DFT results

Q: What does HSE06 give for ZnGaSbS [R3m]?
A: The formation energy per atom is -0.48 eV per atom.

Q: What does PBEsol give for MgSnF6 [P-31c, no. 163]?
A: The formation energy per atom is -2.90 eV per atom.

Q: What does r2SCAN+D3(BJ) give for C4O6 [P2_1/c, no. 14]?
A: The formation energy per atom is -0.75 eV per atom.

Task: estimate the SG4 result for CuAlSe2 [Pmn2_1, no. 31].
Answer: formation energy per atom -0.48 eV per atom

Q: What does SCAN give for In3Cu2Co2Sb3 [P3m1, no. 156] (remark: doubtful: it includes the strain energy of another functional's geometry)?
A: The formation energy per atom is 0.00 eV per atom.

Task: estimate the rev-vdW-DF2 result for InTeBr [C2/m, no. 12].
Answer: formation energy per atom -0.62 eV per atom

Task: estimate the rMS-RPBEl result for Ir4In3Pb3 [P2/m, no. 10].
Answer: formation energy per atom 0.15 eV per atom

Task: estimate the PET-OMat-S (machine-learned potential) result for Fe3CoPtNi7 [Pmm2, no. 25].
Answer: formation energy per atom -0.10 eV per atom

Q: What does vdW-DF-C09 give for HgPb2Sn2Te5 [R3m, no. 160]?
A: The formation energy per atom is -0.31 eV per atom.

Task: estimate the PBEsol result for Rb2PdSSe [Cm].
Answer: formation energy per atom -0.90 eV per atom

Q: What does LDA give for Cr2MoAu12 [I4/m, no. 87] (remark: doubtful: it includes the strain energy of another functional's geometry)?
A: The formation energy per atom is 0.14 eV per atom.

Task: estimate the r2SCAN result for La2PdPtAu2Al4 [Amm2, no. 38].
Answer: formation energy per atom -0.94 eV per atom

Q: What does r2SCAN+D3(BJ) give for C12H12Br2Cl2AgN2 [P-1, no. 2]?
A: The formation energy per atom is -0.14 eV per atom.

Q: What does PBEsol give for Ti2VSn [P4_2/mmc, no. 131]?
A: The formation energy per atom is -0.24 eV per atom.

Q: What does PBEsol give for In2Ga2SbTe3 [Imm2, no. 44]?
A: The formation energy per atom is -0.18 eV per atom.

Q: What does PBEsol give for Cd2PbS3 [I4/mmm, no. 139]?
A: The formation energy per atom is -0.50 eV per atom.

Task: estimate the PET-OMAD-S (machine-learned potential) result for Ta6CuAu [P4/mmm, no. 123].
Answer: formation energy per atom 0.01 eV per atom

Q: What does SevenNet-l3i5 (machine-learned potential) give for TiCrC [R3m, no. 160]?
A: The formation energy per atom is -0.40 eV per atom.

Q: What does MACE-MPA-0 (machine-learned potential) give for ScAlN2 [Cm]?
A: The formation energy per atom is -1.49 eV per atom.

Task: estimate the r2SCAN result for Ti2FeAuCo2Al2 [P-4m2, no. 115] (remark: not the ground state; doubtful: the cell isn't fully relaxed).
Answer: formation energy per atom -0.47 eV per atom

Q: What does PET-OMat-S (machine-learned potential) give for CdBe3S3Te [R3m, no. 160]?
A: The formation energy per atom is -0.67 eV per atom.

Task: estimate the PBEsol result for Mn15Co [Cmmm, no. 65] (remark: doubtful).
Answer: formation energy per atom -0.01 eV per atom

Task: estimate the LDA result for ordered TaReS3.5Te0.5 [P3m1, no. 156] (remark: doubtful: it includes the strain energy of another functional's geometry).
Answer: formation energy per atom -0.77 eV per atom

Q: What does r2SCAN give for Nb4Ru3PtSi8 [I-42m]?
A: The formation energy per atom is -0.43 eV per atom.

Task: estimate the r2SCAN result for Cs2LiRhF6 [Fm-3m, no. 225].
Answer: formation energy per atom -2.63 eV per atom

Q: What does r2SCAN+SOC give for TaPd6Zn [P4/mmm, no. 123]?
A: The formation energy per atom is -0.49 eV per atom.

Q: What does r2SCAN give for Cu4Ag3In3Sn2 [R3m, no. 160]?
A: The formation energy per atom is 0.07 eV per atom.

Task: estimate the PBEsol result for Ba4Ti3O10 [I4/mmm].
Answer: formation energy per atom -3.21 eV per atom

Q: What does r2SCAN give for Sc6CN2 [C2/m, no. 12]?
A: The formation energy per atom is -1.19 eV per atom.

Task: estimate the OFR2 result for HfTiCu [P4/nmm, no. 129] (remark: doubtful: it includes the strain energy of another functional's geometry).
Answer: formation energy per atom -0.13 eV per atom

Task: estimate the RPA@r2SCAN result for LiGeNO [Pmmn] (remark: doubtful: it includes the strain energy of another functional's geometry).
Answer: formation energy per atom -1.13 eV per atom

Task: estimate the WC result for Ag2BiScSe4 [Amm2, no. 38].
Answer: formation energy per atom -0.54 eV per atom